With ωB97M-V/SMD//B3LYP-D4 with 12 explicit outer waters, we obtain for the ligand exchange [Ru(OH)₄(H₂O)₂] + NO₃⁻ + H⁺ → [Ru(NO₃)(OH)₃(H₂O)₂] + H₂O in water (ligand, in any protonation state: nitrate) (remark: not checked against measurements, and ωB97M-V/SMD's mean absolute error on binding constants is 2.5 log units) a log10 of the equilibrium constant at 25 °C of 0.4 and a standard Gibbs energy of reaction at 25 °C of -2.1 kJ/mol.

With r2SCAN-D4/SMD//B3LYP-D4 with 12 explicit outer waters, we obtain for the aqueous equilibrium [ReO3(OH)(H2O)] + C2H4O2 ⇌ [ReO3(C2H4O2)(OH)] + H2O (ligand, in any protonation state: acetate) (remark: not checked against measurements, and ωB97M-V/SMD's mean absolute error on binding constants is 2.5 log units; a species may have a lower form) a log10 of the equilibrium constant at 25 °C of -2.8.

Calculations on the aqueous equilibrium [TiO(OH)4]²⁻ + C3H6O3 ⇌ [TiO(C3H4O3)(OH)2]²⁻ + 2 H2O (ligand, in any protonation state: L-lactate) with PBE0-D3(BJ)/SMD//B3LYP-D4 with no outer waters (remark: not checked against measurements, and ωB97M-V/SMD's mean absolute error on binding constants is 9.3 log units) yield a log10 of the equilibrium constant at 25 °C of 16.0.

Calculations on the solution equilibrium [Hf(OH)₆]^2- + C₂H₄O₃ <=> [Hf(C₂H₂O₃)(OH)₄]^2- + 2 H₂O with water as the solvent (ligand, in any protonation state: glycolate) with PBE0-D3(BJ)/SMD//B3LYP-D4 with no outer waters (remark: not checked against measurements, and ωB97M-V/SMD's mean absolute error on binding constants is 9.3 log units) yield a log10 of the equilibrium constant at 25 °C of 15.1.

With LC-ωPBE-D3(BJ)/SMD//B3LYP-D4 with no outer waters, we obtain for [Ge(H₂SiO₄)(OH)₄]2- + H₄SiO₄ = [Ge(H₃SiO₄)₂(OH)₄]2- (aqueous) (ligand, in any protonation state: silicate) (remark: not checked against measurements, and ωB97M-V/SMD's mean absolute error on binding constants is 9.3 log units) a log10 of the equilibrium constant at 25 °C of 4.0.

Calculations on the aqueous equilibrium [Mo(OH)4(H2O)2] + C6H6O2 ⇌ [Mo(C6H4O2)(OH)2(H2O)2] + 2 H2O (ligand, in any protonation state: catecholate) with ωB97M-V/SMD//B3LYP-D4 with no outer waters (remark: not checked against measurements, and ωB97M-V/SMD's mean absolute error on binding constants is 9.3 log units) yield a log10 of the equilibrium constant at 25 °C of 7.9 and a standard Gibbs energy of reaction at 25 °C of -45.2 kJ/mol.